* pristine β-Ga2O3(010), surface Ga atom (bonded to H and 3 O; 0.1 Å above the adsorbate-free surface's top heavy atom) beside reacted GeH4 (split into GeH3 (on O) and H (on Ga)), adsorbed at a surface density of 0.73 × 10¹⁴ per cm²: HSE06 ΔSCF on r²SCAN+rVV10 geometries (remark: its lab check passed, but had no case like this; the surface is metastable, as it has a lower form; other products may be lower) ΔBE(Ga 2p3/2) vs. the substrate peak -0.13 eV